Computed values

At the r2SCAN+rVV10 level, orthorhombic Sr2Pt2Cd [No. 71] shows a formation energy of -0.78 eV/atom.

According to Boltzmann equation in r2SCAN+U, monoclinic ScV2O6 [No. 4] (temperature: 300, grain: 20) (remark: without scattering by spins) has a mean lattice thermal conductivity at 300 K by the Boltzmann equation in r2SCAN+U of 4.18 W/(m K), a lattice thermal conductivity in its worst direction at 300 K by the Boltzmann equation in r2SCAN+U of 3.52 W/(m K), a ratio of the best direction's lattice thermal conductivity to the worst's at 300 K by the Boltzmann equation in r2SCAN+U of 1.49 and a mean lattice thermal conductivity in r2SCAN+U at 300 K in grains of 20 nm of 2.73 W/(m K).

At the linear response in r2SCAN level, orthorhombic Hf4GaC2 [No. 63] shows an electron-phonon coupling λ of 0.39.

At the linear response in r2SCAN level, orthorhombic Sr4Ga3Ge [No. 25] shows an electron-phonon coupling λ of 0.51.

At the r²SCAN level, orthorhombic ordered W0.5Mo0.5C [No. 25] shows a magnetic moment of 0.00 μB/atom.

At the Boltzmann equation in the hybrid HSE06 level, orthorhombic Ti3Sn7O20 [No. 65] shows a share of the lattice thermal conductivity that is tunnelling between modes at 300 K by the Boltzmann equation in HSE06 of 5.29 %, a ratio of the best direction's lattice thermal conductivity to the worst's at 300 K by the Boltzmann equation in HSE06 of 1.28, a lattice thermal conductivity in HSE06 at 300 K in the worst direction of 14.34 W/(m K), a mean width of the phonons, as a share of their frequency, at 300 K by the Boltzmann equation in HSE06 of 1.50 % and a mean lattice thermal conductivity at 300 K by the Boltzmann equation in HSE06 of 15.97 W/(m K).

At the r²SCAN level, rhombohedral Zn4O3S [No. 160] shows a magnetic moment of 0.00 μB/atom.

At the r2SCANh level, monoclinic Ti3SnO8 [No. 3] shows a formation energy of -2.97 eV/atom.

At the r2SCAN+U level, monoclinic Zn2Ni3O8 [No. 12] shows a share of the heat-carrying phonons' scattering that is by four-phonon collisions at 300 K by the Boltzmann equation in r2SCAN+U of 6.1 %.

According to HSE, orthorhombic Bi3SiS6 [No. 36] has a calculated band gap of 0.00 eV.

According to r²SCAN, rhombohedral BaCu4As2 [No. 166] has a magnetic moment of 0.00 μB/atom.

At the HSE level, orthorhombic CaTi2SnO6 [No. 38] shows a calculated least direct gap of 2.99 eV, a calculated band gap with spin-orbit coupling of 2.99 eV, a density of 4.51 g/cm³ and an energy above competing phases of 44 meV/atom.

According to r2SCAN+U, rhombohedral Bi2CuFeO6 [No. 146] has a largest longitudinal piezoelectric strain coefficient of 33.6 pC/N, a largest longitudinal piezoelectric stress coefficient of 4.00 C/m², a largest transverse coefficient e31,f of a clamped film of 2.71 C/m², a hydrostatic piezoelectric coefficient of 22.3 pC/N, a least principal strain coefficient in a field along the polar axis of 2.5 pC/N and a largest piezoelectric shear coefficient of 62.1 pC/N.

According to r²SCAN, the (331) facet of cubic La2Pd6H [No. 225] has a surface energy of 1.20 J/m2.

At the Boltzmann equation in r2SCAN, with Si's mass set to 112.4 level, CdSiP2 chalcopyrite (temperature: 300, grain: 20, mass of: Si, mass: 112.4) shows a share of the lattice thermal conductivity that is tunnelling between modes at 300 K by the Boltzmann equation in r2SCAN, with one element's mass changed of 0.57 %, a share of the heat-carrying phonons' scattering that is by four-phonon collisions at 300 K by the Boltzmann equation in r2SCAN, with one element's mass changed of 11.6 %, a free path beyond which half of the heat is carried at 300 K by the Boltzmann equation in r2SCAN, with one element's mass changed of 340.6 nm, a lattice thermal conductivity along a at 300 K by the Boltzmann equation in r2SCAN, with one element's mass changed of 17.63 W/(m K), a lattice thermal conductivity along b at 300 K by the Boltzmann equation in r2SCAN, with one element's mass changed of 17.63 W/(m K) and a lattice thermal conductivity along c at 300 K by the Boltzmann equation in r2SCAN, with one element's mass changed of 17.55 W/(m K).

At the r2SCAN+U level, triclinic CuCo2(PO4)2 [No. 2] shows a formation energy of -1.96 eV/atom.

At the PBEsol, with HSE06's band energies level, MgP4 [P21/c] shows an acoustic phonons' share of the electrons' resistance, to the nearest 5% of 10 %, a momentum relaxation time of electrons of 35 fs, an electron mobility from full matrix elements, along the best axis of 200 cm²/(V s), a size of the Seebeck coefficient with 10¹⁸ electrons per cm³, by that model of 420 μV/K, an electrons' density-of-states mass on HSE06's bands of 0.81 mₑ and an acoustic phonons' share of the holes' resistance, to the nearest 5% of 0.00 %.

At the r²SCAN level, orthorhombic ScHf2Sb [No. 63] shows a volume of 23.0 Å³/atom.

At the r²SCAN level, the (1-20) facet of triclinic Fe7Co4Ga [No. 2] shows a work function of 4.80 eV.

At the r²SCAN level, orthorhombic RuB2 [No. 59] shows a formation energy of -0.31 eV/atom.

According to r2SCAN+rVV10, the (100) facet of monoclinic Sc2GeTe4 [No. 12] has an ionization potential of 4.95 eV.

According to r2SCAN+U, from the elastic constants, rutile FeF2 has a longitudinal sound speed of a polycrystal of 6.02 km/s, a shear sound speed of a polycrystal of 2.84 km/s and a Debye temperature from the elastic constants of 401 K. Measurements on FeF2 (P42/mnm) find a Debye temperature of 298 K.

At the Meep, on r2SCAN with the gap of HSE06 level, orthorhombic Mg3Zr2O7 [No. 63] shows a wire-grid extinction ratio at 193 nm of 14.1 dB and a wire-grid transmittance at 193 nm of 35 %.

According to G0W0@r2SCAN, tetragonal SrHfO3 [No. 140] has a complexity factor of the holes by G0W0 of 5.3, a hole mass by G0W0, in the lightest direction of 1.42 mₑ, a hole mass by G0W0, in the heaviest direction of 2.44 mₑ, an assured complexity factor of the holes by G0W0 of 2.0 and an assured density-of-states mass of the holes by G0W0 of 2.96 mₑ.